(101) surface of α-cristobalite SiO2 with 4.9 Q³ silanols/nm², band of the Si-O stretch of OH bonded to Si (mixed with the motion of the slab's own bonds; bend of OH bonded to Si; 2 modes per cell) at the reacting site before the step O-SiMe3* + ZnEt2 → O-ZnEt* + SiMe3Et (earlier: SiMe3(NMe2) binds at O-H and loses NMe2 as HNMe2), supercell cross-section 1.6 nm²; r²SCAN+rVV10 (remark: not checked against measurements); infrared intensity per cell for polarization perpendicular to the surface: 7.7 km/mol